Simulation summary

- outward diffusion of H at the Mo(100) surface, the most weakly bound atom of an adsorbed layer of 10.1 H atoms/nm² (8 per cell), with the others left on the surface, from its most stable site 2.15 to 4.3 Å deep to that up to 2.15 Å deep: r2SCAN+rVV10 on rescaled rev-vdW-DF2 geometries (remark: not checked against measurements) overall barrier (without zero-point energy) 0.23 eV
- θ-aluminum oxide, complex formed by a silicon substitutional on aluminum and a missing aluminum atom, q = -2, point group C_2h: RPBE at r2SCAN's lattice mean distance from Si to 2 O neighbours (for the defect's Si) 1.760 Å
- polar orthorhombic (Pca21) HfO2 with N on 3.12% of the anion sites and H on 3.12% of the anion sites, stress-free, Hf32O60N2H2 cell, uniform polarization reversal with the polar and spacer layers swapping roles: HSE06 on r2SCAN+rVV10 geometries (remark: not checked against measurements; may be too low, as this method's own top may lie elsewhere; another path to the same state is lower) switching barrier 75.2 meV per formula unit
- ferroelectric o-phase (Pca21) Hf0.5Zr0.5O2 (001) layer between two grounded Mo (110) contacts, 8 cation planes thick, ordered alloy, bcc Mo strained to fit the film, abrupt single-domain model, polarization counted from cubic fluorite, with 1/2 H added for each outermost cation at its top interface, at the top electrode: r2SCAN+rVV10 (remark: this method missed its lab check; includes any change in the interface's bonding) change in the electron barrier on polarization switching (pointing away from the electrode minus toward it) -0.43 eV, effective screening length -0.034 Å
- alpha-cristobalite SiO2 (101) surface carrying 4.9 × 10¹⁴ single silanols/cm², band of the O-H stretch of hydrogen-bonded OH bonded to Si (one mode per cell) at the reacting site after the step O-HfBr3* + NH3 → O-HfBr2(NH2)* + HBr (earlier: HfBr4 binds at O-H and loses Br as HBr), 1.6 nm² surface cell: r2SCAN+rVV10 (remark: the product may have lower forms) mean length of the stretching bonds 0.994 Å, Cartesian force constant between the bond's two atoms (along the bond) 34.5 eV/Å², hydrogen-bond length from H to N 1.82 Å
- otherwise H-covered diamond(110), reaction CH3* → CH2* + H* (decomposition of an adsorbed fragment; the group's H moves to a surface C atom that is bonded to its site) at two bonded surface atoms (C-CH3 and bare C), 1.07 nm² cell: transition-state theory on RPBE//r2SCAN+rVV10 (remark: r2SCAN+rVV10 missed its lab check on barriers) log10 of the rate constant of crossing the barrier in s⁻¹ (700 °C) 5.2, log10 of the rate constant of crossing the barrier in s⁻¹ (900 °C) 6.6, log10 of the rate constant of crossing the barrier in s⁻¹ (1100 °C) 7.6
- ferroelectric o-phase (Pca21) HfO2 (001) layer between two grounded W (110) contacts, 8 cation planes thick, bcc W strained to fit the film, abrupt single-domain model, polarization counted from cubic fluorite, with 1/2 O added and 1/2 H added for each outermost cation at its top interface: RPBE on r2SCAN+rVV10 geometries (remark: not checked against measurements) difference between the polarities in the two interfaces' mean electron barrier (polarized up minus down) -0.24 eV, energy difference between the polarities (polarized up minus down) 0.13 J/m²
- HfO2/SiO2 on Si0.75Ge0.25(001) strained to Si, model's 2 Hf atoms bonded to five O in the amorphous HfO2 in a stack: PBEsol on HSE06 geometries (remark: atoms' shifts narrowly missed their lab check; one small model of the interface; the alloy is an ordered stand-in; the frozen core made Hf's shifts 21% too large in test molecules) mean initial-state Hf 4f binding-energy shift (relative to the mean line inside the amorphous HfO2) 0.11 eV, lowest initial-state Hf 4f binding-energy shift (relative to the mean line inside the amorphous HfO2) -0.17 eV, highest initial-state Hf 4f binding-energy shift (relative to the mean line inside the amorphous HfO2) 0.39 eV
- InAs (F-43m) with F on 3.12% of the As sites (5.6×10²⁰ cm⁻³), periodic array of neutral dopants, at the undoped r2SCAN+rVV10 lattice, site symmetry mm2, no spin-orbit coupling: DFT-r2SCAN (remark: not checked against measurements) theoretical change in the band gap on doping (between the host-like band edges) 0.406 eV
- zincblende GeSi, silver substitutional on silicon, an ordered alloy, charge -2, spin 1/2, about C1 symmetry, nucleus: Ge with 4 Si at 2.40 to 2.41 Å, 3.89 Å from the atom with the most spin: PBEsol on HSE06 geometries (remark: the isotropic part lacks core polarization) isotropic ⁷³Ge hyperfine coupling a -12.7 MHz, axial ⁷³Ge hyperfine coupling b (A∥ = a + 2b) -1.50 MHz
- CHC* → C2* + H* on the Sc/Si-terminated ScSi(010) surface (lattice constants c < a < b): rev-vdW-DF2 C-H distance in the transition state (breaking bond) 1.62 Å, magnitude of the transition state's imaginary frequency (rigid slab) 860 cm-1, net Bader charge on the adsorbate in the transition state -2.29 e, zero-point correction to the forward barrier -0.13 eV
- the reaction Hf(NH2)CpCl2* → Hf(HCl)Cp(NH)Cl* on Hf/N-terminated HfN(100): rev-vdW-DF2 (remark: this method puts whole depositions too far uphill) reaction energy (each species adsorbed separately) 2.79 eV
- hydrogen-terminated silicon (110) with one Si-H bond per top-layer atom, etch step (*Si)(*SiH)2SiH + Br(g) → (*Si)(*SiH)2Si• + HBr(g) (Br• taking H), cell area 1.25 nm²: HSE06-D3(BJ)//r2SCAN+rVV10 (remark: this method missed its lab check on barriers; no saddle was found; semilocal DFT tends to lower or remove radicals' barriers) overall barrier (largest rise from any state to a later one, desorption included) 0.32 eV
- metal-insulator-metal stack of monoclinic (010) ZrO2 with (001) TiN electrodes, Zr atom (bonded to 4 O at 2.02 to 2.17 Å and 1 N at 2.22 Å; 2.0 Å from the defect's centre; 2.3 Å into the monoclinic ZrO2(010) from the electrode's outer plane) at an O vacancy (2.0 Å into the monoclinic ZrO2(010) from the electrode's outer plane) in a stack: PBEsol ΔSCF on r2SCAN geometries (remark: atoms' shifts narrowly missed their lab check; one small model of the interface; the stack has a lower, rebuilt form; the stack's own moments are left out; without the defect, a final state screened by an electron from the metal, up to 1 eV under the poorly screened one; a final state screened by an electron from the metal, up to 1 eV under the poorly screened one) core-level Zr 3d binding-energy shift (relative to the same atom without the defect) -0.25 eV, initial-state part of the Zr 3d shift (relative to the same atom without the defect) 0.00 eV, final-state (screening) part of the Zr 3d shift (relative to the same atom without the defect) -0.25 eV
- hydrogen at an interstitial site near the junction of orthorhombic-phase HfO2(100) and amorphous SiO2, 1.5 Å from interface 2 in a-SiO2, bonded to 1 O for q = +1 and to 1 Hf + 1 Si for q = -1: TASK (remark: one site in one model; its depth differs with its charge; the same calculation in HSE06 missed its lab check) transition level above valence band of orthorhombic HfO2 (+1/-1) 3.98 eV
- gaseous HfF2, name: hafnium difluoride: binary-encounter-Bethe (BEB) theory on G0W0 levels//ωB97X-D3(BJ) (remark: not checked against measurements; the spin-orbit correction may lower a closed shell slightly too much) electron-impact ionization rate coefficient (Maxwellian electrons, kT = 2 eV) 7.5e-16 m³/s, electron-impact ionization rate coefficient (Maxwellian electrons, kT = 3 eV) 3.7e-15 m³/s, electron-impact ionization rate coefficient (Maxwellian electrons, kT = 5 eV) 1.6e-14 m³/s, electron-impact ionization rate coefficient (Maxwellian electrons, kT = 10 eV) 6.1e-14 m³/s